{"compound": "Sn3MoSe4Te4", "space_group": "P3m1", "method": "SCAN", "density of states within about 0.4 eV of the Fermi level [states/eV per atom]": 0.452}
{"compound": "Nb3Co2Ni2Si5", "space_group": "Pmm2", "method": "r²SCAN", "density of states within about 0.4 eV of the Fermi level [states/eV per atom]": 0.359}
{"compound": "Fe9PtPd2", "space_group": "P4/mmm", "system": "+0.5% equibiaxial strain in (001)", "method": "PBEsol", "density of states within about 0.4 eV of the Fermi level [states/eV per atom]": 1.147, "spin polarisation near the Fermi level [%]": -45.76, "largest spin moment on one atom [μB]": 2.676, "energy relative to the unstrained cell [meV/atom]": 0.123, "mean in-plane stress, positive in tension [GPa]": 0.258}
{"compound": "Mo4FeSe8", "space_group": "F-43m", "method": "PBE", "density of states within about 0.4 eV of the Fermi level [states/eV per atom]": 0.741, "spin polarisation near the Fermi level [%]": -15.83, "largest spin moment on one atom [μB]": 3.252}
{"compound": "VNbC2", "space_group": "Imma", "method": "r²SCAN", "density of states within about 0.4 eV of the Fermi level [states/eV per atom]": 0.462, "energy relative to the R-3m order [meV/atom]": 17.64}
{"compound": "HfCo6Ge6", "space_group": "P6/mmm", "system": "-2.4% biaxial strain in the (0001) plane", "method": "PBEsol", "density of states within about 0.4 eV of the Fermi level [states/eV per atom]": 0.678, "mean in-plane stress, positive in tension [GPa]": -10.27}
{"compound": "CoCu5Sn6", "space_group": "R-3", "method": "PBE", "density of states within about 0.4 eV of the Fermi level [states/eV per atom]": 0.457}
{"compound": "TiPd", "space_group": "Pmma", "system": "at 9 GPa", "method": "PBEsol", "density of states within about 0.4 eV of the Fermi level [states/eV per atom]": 1.132}
{"compound": "TaSiC2", "space_group": "Pm", "system": "+2% equibiaxial strain in (001)", "method": "RPBE", "density of states within about 0.4 eV of the Fermi level [states/eV per atom]": 0.274}
{"compound": "Ti2CN", "space_group": "P3m1", "method": "PBE", "density of states within about 0.4 eV of the Fermi level [states/eV per atom]": 0.312}
{"compound": "CoNi3Si8", "space_group": "Pmmm", "system": "+2% equibiaxial strain in (001)", "method": "PBE", "density of states within about 0.4 eV of the Fermi level [states/eV per atom]": 0.237, "energy relative to the unstrained cell [meV/atom]": 8.614, "mean in-plane stress, positive in tension [GPa]": 5.245}
{"compound": "iron monoantimonide (FeSb)", "space_group": "Cmcm", "system": "+0.5% equibiaxial strain in (001)", "method": "rSCAN", "density of states within about 0.4 eV of the Fermi level [states/eV per atom]": 0.722, "largest spin moment on one atom [μB]": 2.161}
{"compound": "ordered Hf2Al0.5Ga0.5", "space_group": "I422", "method": "PBEsol", "density of states within about 0.4 eV of the Fermi level [states/eV per atom]": 0.947}
{"compound": "Pt3P", "space_group": "I-4", "method": "vdW-DF-cx", "density of states within about 0.4 eV of the Fermi level [states/eV per atom]": 0.569}
{"compound": "Ta4Co6AgCu", "space_group": "Cm", "method": "vdW-DF", "density of states within about 0.4 eV of the Fermi level [states/eV per atom]": 1.252}
{"compound": "titanium monosulphide (TiS)", "space_group": "P63/mmc", "method": "PBE", "density of states within about 0.4 eV of the Fermi level [states/eV per atom]": 0.565}